Simulation summary

AlCu (space group P4/mmm), Ag substituting for Al, 1 in 16 by DFT-LDA -> mean density of states in a window of roughly ±0.4 eV centred on E$_F$ 0.257 states/eV per atom
Mg$_2$Y$_4$Ni$_2$CuAg (space group Amm2, #38) by DFT-LDA -> mean density of states in a window of roughly ±0.4 eV centred on E$_F$ 0.718 states/eV per atom, formation energy referenced to the Cmmm phases of MgY$_2$NiAg and MgY$_2$NiCu 2.536 meV atom⁻¹
NaSb$_2$ (space group Fd-3m, #227), neutral Na$_\text{Sb}$, 48-site supercell by GGA-PBEsol (remark: doubtful) -> mean density of states in a window of roughly ±0.4 eV centred on E$_F$ 0.238 states/eV per atom
NaTh3 (space group Pm-3m), K substituting for Na, 1 in 8 by GGA-PBEsol -> mean density of states in a window of roughly ±0.4 eV centred on E$_F$ 1.464 states/eV per atom
Pb$_2$SiGeSn$_2$ (space group P3m1, #156) by GGA-PBEsol -> mean density of states in a window of roughly ±0.4 eV centred on E$_F$ 0.183 states/eV per atom, formation energy referenced to the P3m1 phases of Si$_3$GeSn$_2$ and Pb$_3$GeSn$_2$ 61.77 meV atom⁻¹
CaSiGe (space group R3m) by r²SCAN -> mean density of states in a window of roughly ±0.4 eV centred on E$_F$ 0.218 states/eV per atom
tetragonal WB, Ta$_\text{W}$, with 12.5% tantalum by DFT-LDA -> mean density of states in a window of roughly ±0.4 eV centred on E$_F$ 0.304 states/eV per atom
TaWSe4 (space group P-6m2), As substituting for Se (next to 3 W), under +0.5% of biaxial strain in the (0001) plane, 25% As by r2SCAN+rVV10 -> mean density of states in a window of roughly ±0.4 eV centred on E$_F$ 0.587 states/eV per atom
Hf$_2$CH (space group R-3m, #166), O$_\text{C}$, site fraction 1/7 by GGA-PBEsol -> mean density of states in a window of roughly ±0.4 eV centred on E$_F$ 0.431 states/eV per atom
GaSb (space group Pa-3, #205) by GGA-PBE -> mean density of states in a window of roughly ±0.4 eV centred on E$_F$ 0.191 states/eV per atom
Sr2TiNbO6 (space group P4/mmm), neutral O vacancy (next to 2 Nb), 30-atom cell by DFT-LDA -> mean density of states in a window of roughly ±0.4 eV centred on E$_F$ 0.268 states/eV per atom
Ta$_3$NbV$_2$N$_6$ (space group P321, #150) by GGA-PBEsol (remark: doubtful) -> mean density of states in a window of roughly ±0.4 eV centred on E$_F$ 0.213 states/eV per atom
Pt6Li3Pd (space group Pm) by LAK -> mean density of states in a window of roughly ±0.4 eV centred on E$_F$ 0.634 states/eV per atom
Zr2Ir (space group I4/mcm), neutral Zr-on-Ir antisite, 24-atom cell by SCAN -> mean density of states in a window of roughly ±0.4 eV centred on E$_F$ 1.045 states/eV per atom
Mn$_2$CoCuAl$_4$ (space group Pmmm, #47) by GGA-PBEsol -> mean density of states in a window of roughly ±0.4 eV centred on E$_F$ 0.525 states/eV per atom, spin polarisation of the electronic states near the Fermi level -23.34 %, largest local magnetic moment (spin contribution) 2.064 Bohr magnetons
TiNbSi$_4$ (space group F222, #22), Hf$_\text{Ti}$, site fraction 1/6 by r²SCAN -> mean density of states in a window of roughly ±0.4 eV centred on E$_F$ 0.253 states/eV per atom
PtPdSe$_3$Te (space group P2$_1$, #4) by rev-vdW-DF2 -> mean density of states in a window of roughly ±0.4 eV centred on E$_F$ 0.277 states/eV per atom
orthorhombic AgF$_2$ by r2SCAN+rVV10 -> mean density of states in a window of roughly ±0.4 eV centred on E$_F$ 0.506 states/eV per atom
CdSnP2 (space group R3m), Sb substituting for Cd, 1 in 7 by r²SCAN -> mean density of states in a window of roughly ±0.4 eV centred on E$_F$ 0.154 states/eV per atom
ScMg2 (space group I41/amd), In substituting for Mg (next to 7 Mg and 7 Sc), 12.5% In by GGA-PBE -> mean density of states in a window of roughly ±0.4 eV centred on E$_F$ 0.961 states/eV per atom
Ta$_3$AlC$_2$ (space group P6$_3$/mmc, #194), N$_\text{C}$, with 25% nitrogen by LAK -> mean density of states in a window of roughly ±0.4 eV centred on E$_F$ 0.261 states/eV per atom
Ag (space group R-3m), Au substituting for Ag (site 1 of 2), 16.7% Au by SCAN -> mean density of states in a window of roughly ±0.4 eV centred on E$_F$ 0.261 states/eV per atom
Sn$_2$Si$_4$C$_5$Ge (space group P3m1, #156) by vdW-DF-cx -> mean density of states in a window of roughly ±0.4 eV centred on E$_F$ 0.128 states/eV per atom
Zr$_2$Ge$_2$SeS (space group P4mm, #99), neutral v$_\text{Se}$, 24-site supercell by DFT-LDA (remark: doubtful) -> mean density of states in a window of roughly ±0.4 eV centred on E$_F$ 0.265 states/eV per atom
MoGeSi (space group I4mm, #107) by PW91 -> mean density of states in a window of roughly ±0.4 eV centred on E$_F$ 0.194 states/eV per atom
Re2RuPtSi2 (space group Pmn2_1) by GGA-PBEsol -> mean density of states in a window of roughly ±0.4 eV centred on E$_F$ 0.554 states/eV per atom
PtPdSi$_2$ (space group P4mm, #99), Ge$_\text{Si}$ (next to 4 Pd and 2 Pt), site fraction 1/16 by GGA-PBE -> mean density of states in a window of roughly ±0.4 eV centred on E$_F$ 0.229 states/eV per atom
La$_2$BiO$_2$ (space group I4/mmm, #139), C$_\text{O}$, with 25% carbon by r²SCAN -> mean density of states in a window of roughly ±0.4 eV centred on E$_F$ 0.498 states/eV per atom
NbSe$_2$ (space group P6$_3$/mmc, #194) by r²SCAN -> mean density of states in a window of roughly ±0.4 eV centred on E$_F$ 0.576 states/eV per atom
Mg$_6$CuSb (space group Amm2, #38), Cd$_\text{Mg}$ (next to 2 Cu and 10 Mg), with 8.33% cadmium by GGA-PBEsol -> mean density of states in a window of roughly ±0.4 eV centred on E$_F$ 0.344 states/eV per atom
Hf$_4$Al$_3$ (space group Cmmm, #65), Ga$_\text{Al}$, site fraction 1/12 by GGA-PBEsol -> mean density of states in a window of roughly ±0.4 eV centred on E$_F$ 0.482 states/eV per atom
ζ-Nb$_4$C$_3$, B$_\text{C}$ (site 2 of 2), site fraction 1/12 by GGA-PBEsol -> mean density of states in a window of roughly ±0.4 eV centred on E$_F$ 0.392 states/eV per atom